{"compound": "LuScO3", "space_group": "Pnma", "method": "r²SCAN shifted to the HSE06 gap", "threshold energy for direct absorption of 1 per micrometer [eV]": 6.56, "calculated optical absorption onset relative to Eg [eV]": 0.15, "threshold energy for direct absorption of 10 per micrometer [eV]": 6.70, "direct absorption coefficient at 589 nm [per μm]": 0.00, "maximum theoretical PV efficiency for a 0.5-micrometer-thick absorber (direct absorption only) [%]": 0.0}
{"compound": "Ce3(BO3)2Cl3", "space_group": "P6_3/m", "method": "r²SCAN+U shifted to the HSE06 gap", "threshold energy for direct absorption of 1 per micrometer [eV]": 4.60, "calculated optical absorption onset relative to Eg [eV]": 0.05, "threshold energy for direct absorption of 10 per micrometer [eV]": 6.82, "direct absorption coefficient at 589 nm [per μm]": 0.00, "maximum theoretical PV efficiency for a 0.5-micrometer-thick absorber (direct absorption only) [%]": 0.0}
{"compound": "VBr2", "space_group": "P-3m1", "method": "r²SCAN+U+rVV10 shifted to the HSE06 gap", "threshold energy for direct absorption of 1 per micrometer [eV]": 4.19, "calculated optical absorption onset relative to Eg [eV]": 0.09, "threshold energy for direct absorption of 10 per micrometer [eV]": 5.37, "direct absorption coefficient at 589 nm [per μm]": 0.00, "maximum theoretical PV efficiency for a 0.5-micrometer-thick absorber (direct absorption only) [%]": 0.0}
{"compound": "Na2LiY3Se6", "space_group": "C2/m", "method": "r²SCAN+rVV10 shifted to the HSE06 gap", "threshold energy for direct absorption of 1 per micrometer [eV]": 3.64, "calculated optical absorption onset relative to Eg [eV]": 1.02, "threshold energy for direct absorption of 10 per micrometer [eV]": 3.69, "direct absorption coefficient at 589 nm [per μm]": 0.00, "maximum theoretical PV efficiency for a 0.5-micrometer-thick absorber (direct absorption only) [%]": 0.6}
{"compound": "CuHgH2F6", "space_group": "P2_1/c", "method": "r²SCAN shifted to the HSE06 gap", "threshold energy for direct absorption of 1 per micrometer [eV]": 5.02, "calculated optical absorption onset relative to Eg [eV]": 0.84, "threshold energy for direct absorption of 10 per micrometer [eV]": 6.28, "direct absorption coefficient at 589 nm [per μm]": 0.00, "maximum theoretical PV efficiency for a 0.5-micrometer-thick absorber (direct absorption only) [%]": 0.0}
{"compound": "Cs2YbF5", "space_group": "C2/m", "method": "r²SCAN shifted to the HSE06 gap", "threshold energy for direct absorption of 1 per micrometer [eV]": 6.64, "calculated optical absorption onset relative to Eg [eV]": 0.01, "threshold energy for direct absorption of 10 per micrometer [eV]": 9.66, "direct absorption coefficient at 589 nm [per μm]": 0.00, "maximum theoretical PV efficiency for a 0.5-micrometer-thick absorber (direct absorption only) [%]": 0.0}
{"compound": "Pb3(AsO4)Br3", "space_group": "R3m", "method": "r²SCAN+rVV10 shifted to the HSE06 gap", "threshold energy for direct absorption of 1 per micrometer [eV]": 4.67, "calculated optical absorption onset relative to Eg [eV]": 0.13, "threshold energy for direct absorption of 10 per micrometer [eV]": 4.82, "direct absorption coefficient at 589 nm [per μm]": 0.00, "maximum theoretical PV efficiency for a 0.5-micrometer-thick absorber (direct absorption only) [%]": 0.0}
{"compound": "C8H11Cl2NPtSe", "space_group": "P-1", "method": "r²SCAN+rVV10 shifted to the HSE06 gap", "threshold energy for direct absorption of 1 per micrometer [eV]": 3.94, "calculated optical absorption onset relative to Eg [eV]": 0.13, "threshold energy for direct absorption of 10 per micrometer [eV]": 4.55, "direct absorption coefficient at 589 nm [per μm]": 0.00, "maximum theoretical PV efficiency for a 0.5-micrometer-thick absorber (direct absorption only) [%]": 0.1}
{"compound": "Rb2U3PuO12", "space_group": "R-3m", "method": "r²SCAN shifted to the HSE06 gap", "threshold energy for direct absorption of 1 per micrometer [eV]": 3.30, "calculated optical absorption onset relative to Eg [eV]": 0.09, "threshold energy for direct absorption of 10 per micrometer [eV]": 4.76, "direct absorption coefficient at 589 nm [per μm]": 0.00, "maximum theoretical PV efficiency for a 0.5-micrometer-thick absorber (direct absorption only) [%]": 1.2}
{"compound": "Mg3Ta2O8", "space_group": "C2/c", "method": "r²SCAN shifted to the HSE06 gap", "threshold energy for direct absorption of 1 per micrometer [eV]": 6.31, "calculated optical absorption onset relative to Eg [eV]": 0.05, "threshold energy for direct absorption of 10 per micrometer [eV]": 6.43, "direct absorption coefficient at 589 nm [per μm]": 0.00, "maximum theoretical PV efficiency for a 0.5-micrometer-thick absorber (direct absorption only) [%]": 0.0}
{"compound": "AgH3C5O3S", "space_group": "P-1", "method": "r²SCAN shifted to the HSE06 gap", "threshold energy for direct absorption of 1 per micrometer [eV]": 3.81, "calculated optical absorption onset relative to Eg [eV]": 0.10, "threshold energy for direct absorption of 10 per micrometer [eV]": 3.83, "direct absorption coefficient at 589 nm [per μm]": 0.00, "maximum theoretical PV efficiency for a 0.5-micrometer-thick absorber (direct absorption only) [%]": 0.2}
{"compound": "BaGaNbO5", "space_group": "C2/c", "method": "r²SCAN shifted to the HSE06 gap", "threshold energy for direct absorption of 1 per micrometer [eV]": 4.76, "calculated optical absorption onset relative to Eg [eV]": 0.32, "threshold energy for direct absorption of 10 per micrometer [eV]": 5.03, "direct absorption coefficient at 589 nm [per μm]": 0.00, "maximum theoretical PV efficiency for a 0.5-micrometer-thick absorber (direct absorption only) [%]": 0.0}
{"compound": "Cs5H3Br2", "space_group": "C2/m", "method": "r²SCAN+rVV10 shifted to the HSE06 gap", "threshold energy for direct absorption of 1 per micrometer [eV]": 3.89, "calculated optical absorption onset relative to Eg [eV]": 0.05, "threshold energy for direct absorption of 10 per micrometer [eV]": 4.55, "direct absorption coefficient at 589 nm [per μm]": 0.00, "maximum theoretical PV efficiency for a 0.5-micrometer-thick absorber (direct absorption only) [%]": 0.1}
{"compound": "Rb2BaPuF8", "space_group": "I-4m2", "method": "r²SCAN shifted to the HSE06 gap", "threshold energy for direct absorption of 1 per micrometer [eV]": 5.92, "calculated optical absorption onset relative to Eg [eV]": 1.99, "threshold energy for direct absorption of 10 per micrometer [eV]": 6.02, "direct absorption coefficient at 589 nm [per μm]": 0.00, "maximum theoretical PV efficiency for a 0.5-micrometer-thick absorber (direct absorption only) [%]": 0.0}
{"compound": "K2CaH4", "space_group": "I4/mmm", "method": "r²SCAN shifted to the HSE06 gap", "threshold energy for direct absorption of 1 per micrometer [eV]": 4.64, "calculated optical absorption onset relative to Eg [eV]": 0.08, "threshold energy for direct absorption of 10 per micrometer [eV]": 4.69, "direct absorption coefficient at 589 nm [per μm]": 0.00, "maximum theoretical PV efficiency for a 0.5-micrometer-thick absorber (direct absorption only) [%]": 0.0}
{"compound": "tetragonal Mg2TiO4", "method": "r²SCAN shifted to the HSE06 gap", "threshold energy for direct absorption of 1 per micrometer [eV]": 5.36, "calculated optical absorption onset relative to Eg [eV]": 0.12, "threshold energy for direct absorption of 10 per micrometer [eV]": 5.48, "direct absorption coefficient at 589 nm [per μm]": 0.00, "maximum theoretical PV efficiency for a 0.5-micrometer-thick absorber (direct absorption only) [%]": 0.0}
{"compound": "Ba2HOAt", "space_group": "C2/m", "method": "r²SCAN+rVV10 shifted to the HSE06 gap", "threshold energy for direct absorption of 1 per micrometer [eV]": 4.25, "calculated optical absorption onset relative to Eg [eV]": 0.14, "threshold energy for direct absorption of 10 per micrometer [eV]": 4.37, "direct absorption coefficient at 589 nm [per μm]": 0.00, "maximum theoretical PV efficiency for a 0.5-micrometer-thick absorber (direct absorption only) [%]": 0.0}
{"compound": "C26H34N2O4", "space_group": "P1", "method": "r²SCAN+rVV10 shifted to the HSE06 gap", "threshold energy for direct absorption of 1 per micrometer [eV]": 5.64, "calculated optical absorption onset relative to Eg [eV]": 0.01, "threshold energy for direct absorption of 10 per micrometer [eV]": 5.69, "direct absorption coefficient at 589 nm [per μm]": 0.00, "maximum theoretical PV efficiency for a 0.5-micrometer-thick absorber (direct absorption only) [%]": 0.0}
{"compound": "NaCmCl4", "space_group": "P-1", "method": "r²SCAN+rVV10 shifted to the HSE06 gap", "threshold energy for direct absorption of 1 per micrometer [eV]": 5.97, "calculated optical absorption onset relative to Eg [eV]": 0.13, "threshold energy for direct absorption of 10 per micrometer [eV]": 6.21, "direct absorption coefficient at 589 nm [per μm]": 0.00, "maximum theoretical PV efficiency for a 0.5-micrometer-thick absorber (direct absorption only) [%]": 0.0}
{"compound": "Gd3AmZr4O14", "space_group": "R-3m", "method": "r²SCAN shifted to the HSE06 gap", "threshold energy for direct absorption of 1 per micrometer [eV]": 4.92, "calculated optical absorption onset relative to Eg [eV]": 1.48, "threshold energy for direct absorption of 10 per micrometer [eV]": 6.84, "direct absorption coefficient at 589 nm [per μm]": 0.00, "maximum theoretical PV efficiency for a 0.5-micrometer-thick absorber (direct absorption only) [%]": 0.4}
{"compound": "C8H11FeO5", "space_group": "P2_1/m", "method": "r²SCAN+rVV10 shifted to the HSE06 gap", "threshold energy for direct absorption of 1 per micrometer [eV]": 3.65, "calculated optical absorption onset relative to Eg [eV]": 0.02, "threshold energy for direct absorption of 10 per micrometer [eV]": 3.91, "direct absorption coefficient at 589 nm [per μm]": 0.00, "maximum theoretical PV efficiency for a 0.5-micrometer-thick absorber (direct absorption only) [%]": 0.7}
{"compound": "RbSbO(OH)4", "space_group": "P-1", "method": "r²SCAN shifted to the HSE06 gap", "threshold energy for direct absorption of 1 per micrometer [eV]": 5.78, "calculated optical absorption onset relative to Eg [eV]": 0.37, "threshold energy for direct absorption of 10 per micrometer [eV]": 6.47, "direct absorption coefficient at 589 nm [per μm]": 0.00, "maximum theoretical PV efficiency for a 0.5-micrometer-thick absorber (direct absorption only) [%]": 0.0}
{"compound": "Cs3La(N3)6", "space_group": "P-1", "method": "r²SCAN shifted to the HSE06 gap", "threshold energy for direct absorption of 1 per micrometer [eV]": 5.09, "calculated optical absorption onset relative to Eg [eV]": 0.06, "threshold energy for direct absorption of 10 per micrometer [eV]": 5.20, "direct absorption coefficient at 589 nm [per μm]": 0.00, "maximum theoretical PV efficiency for a 0.5-micrometer-thick absorber (direct absorption only) [%]": 0.0}
{"compound": "LaBiGeO5", "space_group": "Pbca", "method": "r²SCAN shifted to the HSE06 gap", "threshold energy for direct absorption of 1 per micrometer [eV]": 5.07, "calculated optical absorption onset relative to Eg [eV]": 0.23, "threshold energy for direct absorption of 10 per micrometer [eV]": 5.28, "direct absorption coefficient at 589 nm [per μm]": 0.00, "maximum theoretical PV efficiency for a 0.5-micrometer-thick absorber (direct absorption only) [%]": 0.0}
{"compound": "C36H24N6O8S4Zn2", "space_group": "P-1", "method": "r²SCAN+rVV10 shifted to the HSE06 gap", "threshold energy for direct absorption of 1 per micrometer [eV]": 3.93, "calculated optical absorption onset relative to Eg [eV]": 0.08, "threshold energy for direct absorption of 10 per micrometer [eV]": 4.16, "direct absorption coefficient at 589 nm [per μm]": 0.00, "maximum theoretical PV efficiency for a 0.5-micrometer-thick absorber (direct absorption only) [%]": 0.1}
{"compound": "CuSb2Xe4F20", "space_group": "I-4", "method": "r²SCAN+rVV10 shifted to the HSE06 gap", "threshold energy for direct absorption of 1 per micrometer [eV]": 5.44, "calculated optical absorption onset relative to Eg [eV]": 0.93, "threshold energy for direct absorption of 10 per micrometer [eV]": 6.82, "direct absorption coefficient at 589 nm [per μm]": 0.00, "maximum theoretical PV efficiency for a 0.5-micrometer-thick absorber (direct absorption only) [%]": 0.0}
{"compound": "Ca5Ge2N6", "space_group": "C2/m", "method": "r²SCAN shifted to the HSE06 gap", "threshold energy for direct absorption of 1 per micrometer [eV]": 3.70, "calculated optical absorption onset relative to Eg [eV]": 0.29, "threshold energy for direct absorption of 10 per micrometer [eV]": 4.14, "direct absorption coefficient at 589 nm [per μm]": 0.00, "maximum theoretical PV efficiency for a 0.5-micrometer-thick absorber (direct absorption only) [%]": 0.5}
{"compound": "C7H13CoN12", "space_group": "P-1", "method": "r²SCAN+rVV10 shifted to the HSE06 gap", "threshold energy for direct absorption of 1 per micrometer [eV]": 3.62, "calculated optical absorption onset relative to Eg [eV]": 0.02, "threshold energy for direct absorption of 10 per micrometer [eV]": 4.43, "direct absorption coefficient at 589 nm [per μm]": 0.00, "maximum theoretical PV efficiency for a 0.5-micrometer-thick absorber (direct absorption only) [%]": 0.7}
{"compound": "Y(CO3)(OH)", "space_group": "P2_12_12_1", "method": "r²SCAN shifted to the HSE06 gap", "threshold energy for direct absorption of 1 per micrometer [eV]": 7.44, "calculated optical absorption onset relative to Eg [eV]": 0.18, "threshold energy for direct absorption of 10 per micrometer [eV]": 7.84, "direct absorption coefficient at 589 nm [per μm]": 0.00, "maximum theoretical PV efficiency for a 0.5-micrometer-thick absorber (direct absorption only) [%]": 0.0}
{"compound": "LiZnP3O9", "space_group": "P212121", "method": "r²SCAN shifted to the HSE06 gap", "threshold energy for direct absorption of 1 per micrometer [eV]": 8.13, "calculated optical absorption onset relative to Eg [eV]": 0.76, "threshold energy for direct absorption of 10 per micrometer [eV]": 9.02, "direct absorption coefficient at 589 nm [per μm]": 0.00, "maximum theoretical PV efficiency for a 0.5-micrometer-thick absorber (direct absorption only) [%]": 0.0}
{"compound": "Rb3ThU2O9", "space_group": "P3m1", "method": "r²SCAN+U shifted to the HSE06 gap", "threshold energy for direct absorption of 1 per micrometer [eV]": 4.56, "calculated optical absorption onset relative to Eg [eV]": 1.69, "threshold energy for direct absorption of 10 per micrometer [eV]": 4.67, "direct absorption coefficient at 589 nm [per μm]": 0.00, "maximum theoretical PV efficiency for a 0.5-micrometer-thick absorber (direct absorption only) [%]": 0.1}
{"compound": "Sc(TeO3)F", "space_group": "Pnna", "method": "r²SCAN shifted to the HSE06 gap", "threshold energy for direct absorption of 1 per micrometer [eV]": 5.07, "calculated optical absorption onset relative to Eg [eV]": 0.47, "threshold energy for direct absorption of 10 per micrometer [eV]": 5.50, "direct absorption coefficient at 589 nm [per μm]": 0.00, "maximum theoretical PV efficiency for a 0.5-micrometer-thick absorber (direct absorption only) [%]": 0.0}